Compound	System	Functional	H 1s share of the extra electron's orbital in the relaxed anion [%]	Hf 5d share of the extra electron's orbital in the relaxed anion [%]	As 4p share of the extra electron's orbital in the relaxed anion [%]	Hf 6s share of the extra electron's orbital in the relaxed anion [%]	Share of the extra electron's orbital in the relaxed anion that lies outside the free atoms' occupied shells [%]	Root-mean-square radius of the extra electron's orbital in the relaxed anion [Å]
gaseous HfF4(AsH3)	name: (arsine)tetrafluorohafnium	ωB97M-V//ωB97X-D3(BJ)	27	25	17	10	14	2.4